Calculated properties

LaTe2 (P4/nmm), (111) surface, ending in La over Te | r²SCAN+rVV10 | perpendicular relaxation of the outermost lanthanum atoms away from the slab's central plane: -0.33 angstrom
molysite (iron(III) chloride), (10-17) surface, Cl-terminated, with Cl and Fe beneath | r²SCAN+U+rVV10 | perpendicular relaxation of the outermost chlorine atoms away from the slab's central plane: -0.07 angstrom
triclinic Ca(H₂PO₄)₂·H₂O (#2), (001) surface, H-terminated, with H and O beneath | r²SCAN+rVV10 | perpendicular relaxation of the outermost hydrogen atoms away from the slab's central plane: -0.70 angstrom
hexagonal TmCuSi (#194), (10-12) surface, CuSi-terminated, with 2 Tm beneath | r2SCAN meta-GGA | perpendicular relaxation of the outermost copper atoms away from the slab's central plane: -0.77 angstrom | perpendicular relaxation of the outermost silicon atoms away from the slab's central plane: -0.31 angstrom
Fe5Ga (Cmmm), (110) surface, ending in half a plane of Ga over Fe | r2SCAN meta-GGA | perpendicular relaxation of the outermost gallium atoms away from the slab's central plane: -0.07 angstrom
tetragonal NbSiSb (#129), (101) surface, Sb-terminated, with Si beneath | r2SCAN meta-GGA | perpendicular relaxation of the outermost antimony atoms away from the slab's central plane: 0.07 angstrom
monoclinic BaPt(PO₄)₂ (#12), (001) surface, terminated by half a layer of Ba, with O beneath | r2SCAN meta-GGA | perpendicular relaxation of the outermost barium atoms away from the slab's central plane: -0.35 angstrom
ε-diiron nitride, (10-10) surface, terminated by half a layer of Fe₂N, with Fe₂N and Fe₂N beneath | r2SCAN meta-GGA | perpendicular relaxation of the outermost iron atoms away from the slab's central plane: -0.23 angstrom | perpendicular relaxation of the outermost nitrogen atoms away from the slab's central plane: -0.04 angstrom
YCuS2 (Pnma), (101) surface, ending in S over Cu | r2SCAN meta-GGA | perpendicular relaxation of the outermost sulfur atoms away from the slab's central plane: 0.12 angstrom
trigonal BaCa₂Se₃ (#164), (10-11) surface, terminated by half a layer of Ba, with Se beneath | r²SCAN+rVV10 | perpendicular relaxation of the outermost barium atoms away from the slab's central plane: 0.28 angstrom
orthorhombic tungsten(VI) oxide (#60), (110) surface, terminated by WO₀.₅ (out of WO), with 0.5 O (out of WO) and 2 O beneath | r2SCAN meta-GGA | perpendicular relaxation of the outermost tungsten atoms away from the slab's central plane: -1.14 angstrom | perpendicular relaxation of the outermost oxygen atoms away from the slab's central plane: 0.47 angstrom
NiAs-type aluminum arsenide, (0001) surface, terminated by half a layer of As, with Al beneath | r2SCAN meta-GGA | perpendicular relaxation of the outermost arsenic atoms away from the slab's central plane: 0.11 angstrom
NiSb2 (Pnnm), (100) surface, ending in half a plane of Ni over Sb | r2SCAN meta-GGA | perpendicular relaxation of the outermost nickel atoms away from the slab's central plane: -0.64 angstrom
CaTiN2 (Pmmn), (001) surface, ending in Ca over N | r2SCAN meta-GGA | perpendicular relaxation of the outermost calcium atoms away from the slab's central plane: -0.03 angstrom
monoclinic Co₂Al₉ (#14), (010) surface, Al-terminated, with Al beneath | r2SCAN meta-GGA | perpendicular relaxation of the outermost aluminum atoms away from the slab's central plane: -0.66 angstrom
PbFCl-type lanthanum oxychloride, (001) surface, Cl-terminated, with La beneath | r2SCAN meta-GGA | perpendicular relaxation of the outermost chlorine atoms away from the slab's central plane: 0.06 angstrom
matlockite-type terbium oxychloride, (001) surface, Cl-terminated, with Tb beneath | r2SCAN meta-GGA | perpendicular relaxation of the outermost chlorine atoms away from the slab's central plane: 0.09 angstrom
orthorhombic InAlCl₄ (#62), (001) surface, Cl-terminated, with Cl and 2 Cl beneath | r²SCAN+rVV10 | perpendicular relaxation of the outermost chlorine atoms away from the slab's central plane: -0.08 angstrom
Cu (Fm-3m), (110) surface, ending in half a plane of Cu over Cu | r2SCAN meta-GGA | perpendicular relaxation of the outermost copper atoms away from the slab's central plane: -0.16 angstrom
monoclinic K₄Fe₂O₅ (#14), (010) surface, O-terminated, with O and KFe beneath | r²SCAN+U | perpendicular relaxation of the outermost oxygen atoms away from the slab's central plane: 0.13 angstrom
La5Si2P2 (Cmce), (100) surface, ending in P over 2 La | r²SCAN+rVV10 | perpendicular relaxation of the outermost phosphorus atoms away from the slab's central plane: -0.13 angstrom
monoclinic NaMnF₄ (#14), (001) surface, F-terminated, with F and NaMn beneath | r²SCAN+U | perpendicular relaxation of the outermost fluorine atoms away from the slab's central plane: -0.12 angstrom
cubic Ba₂TiNbO₆ (#225), (111) surface, terminated by half a layer of Ti, with BaO₃ beneath | r2SCAN meta-GGA | perpendicular relaxation of the outermost titanium atoms away from the slab's central plane: -0.39 angstrom
monazite-type LaAsO4 (P21/c), (011) surface, ending in O over O and LaAs | r2SCAN meta-GGA | perpendicular relaxation of the outermost oxygen atoms away from the slab's central plane: -0.02 angstrom